Simulation summary

Compound; Symmetry; System; Theory; Result
Sr4Sn3 intermetallic; I-43d, No. 220; -; PET-OMat-S (machine-learned potential); bulk modulus 31 GPa
Ti4PdPt3Sn4 intermetallic; P-43m, No. 215; +4.5% shear strain between [110] and [001]; DFT (r2SCAN); mean electron mass 1.30 m_e
TiS2 (titanium sulfide); P-3m1, No. 164; +1.5% biaxial strain in the (0001) plane; LDA (VWN); mean Fermi velocity 3.185 10⁵ m/s
alpha-WSi2; -; -3.6% biaxial strain in the (001) plane, other dimensions held; PET-MAD-S 1.6 (machine-learned potential); "energy relative to the unstrained cell 62.42 meV/atom; mean in-plane stress, positive in tension -23.38 GPa"